Calculated properties

InGaZnO4 in a low-density amorphous state at 5.53 g/cm³, O atom (bonded to 2 In and 1 Zn; 3.66 Å from the defect) at an O vacancy (charge +2; the missing O was bonded to 1 Ga and 3 Zn; nearest metals Ga at 2.3 Å, Zn at 2.6 Å, Zn at 3.1 Å, Zn at 3.5 Å and Ga at 3.6 Å)
functional: r2SCAN
remark: not checked against measurements; a learned potential made the glass; without the cell's charged background, about 0.2 eV higher per unit of positive charge; with the core hole its sign may differ
initial-state O 1s binding-energy shift (relative to its element's mean in the defect-free film): -0.37 eV
initial-state O 1s binding-energy shift (relative to the same atom without the defect): -0.09 eV

In-Ga-O in the amorphous phase (In:Ga at. ratio 1:5), O atom (bonded to 3 Ga; 3.52 Å from the defect) at an O vacancy holding two H (charge +2; as one H on metal and a hydroxyl; the missing O was bonded to 3 Ga; nearest metals Ga at 2.0 Å, Ga at 2.2 Å, Ga at 2.6 Å, Ga at 3.2 Å and Ga at 3.4 Å)
functional: r2SCAN
remark: not checked against measurements; a learned potential made the glass; without the cell's charged background, about 0.2 eV higher per unit of positive charge; with the core hole its sign may differ
initial-state O 1s binding-energy shift (relative to its element's mean in the defect-free film): 0.34 eV
initial-state O 1s binding-energy shift (relative to the same atom without the defect): 0.42 eV